Simulation summary

compound & space group & case & theory & result \\
\hline
NaAl4W3Re4O27 & Pc & - & r²SCAN & photon-energy span of the optically clear window above the lowest-lying plasmon mode 1.24 eV; energy width of the hyperbolic regime 0.42 eV; C*_ab 46; a* 41; b* value -21; α_sol (flat surface) 46 % \\
ScZr4C4O & R3m & - & r²SCAN & shear modulus μ 147 GPa; Young's modulus (Y) 357 GPa \\
Na9Cu7O8 & Amm2 & - & r2SCAN+U & calculated smallest direct gap 1.95 eV \\
Be9Sb2SiTe8 & Pmm2 & - & HSE & calculated smallest direct gap 1.48 eV \\
Ca4In2O & I41/amd & - & r²SCAN & volume per atom 23.9 Å^3/atom \\
LuCo4Sn3Sb9 & R3 & - & r2SCAN+rVV10 & volume per atom 21.9 Å^3/atom \\
WMoSe2S2 & P-6m2 & temperature: 300 & r2SCAN+rVV10 & highest principal lattice thermal conductivity (LTC) at 300 K from an r2SCAN phonon BTE calculation 88.11 W/mK; directionally averaged lattice thermal conductivity κ_l at 300 K for a monoisotopic composition (Peierls–Boltzmann equation, r2SCAN) 69.60 W/mK; four-phonon scattering fraction for heat-carrying modes at 300 K from the Boltzmann transport equation with r2SCAN 3.0 %; mean free path above which phonons carry half of the heat at 300 K (Boltzmann transport, r²SCAN) 215.5 nm; lattice thermal conductivity along the a axis at 300 K from the Boltzmann transport equation with r2SCAN 88.11 W/mK; lattice contribution to the thermal conductivity along b at 300 K (Boltzmann transport, r2SCAN meta-GGA) 88.11 W/mK \\
Na2AuP & Cmcm & temperature: 600, bands: hse06, doping: 19 & Boltzmann transport at a constant relaxation time (r2SCAN's bands fitted to HSE06's, with spin-orbit coupling) & p-type Seebeck coefficient S (10¹⁹ cm⁻³, 600 K, CRTA) 393 uV/K; m*_cond (10¹⁹ holes/cm³, 600 K) 0.77 mₑ; Fermi surface complexity factor at a hole concentration of 10¹⁹ cm⁻³ and 600 K 1.6; maximum p-type power factor at 600 K (τ = 10 fs) 35.2 μW/(cm K²); maximum p-type power factor along the best axis at 600 K (τ = 10 fs) 73.3 μW/(cm K²); p-type power factor anisotropy at 600 K (best-axis peak over worst-axis value at the same doping) 12.4 \\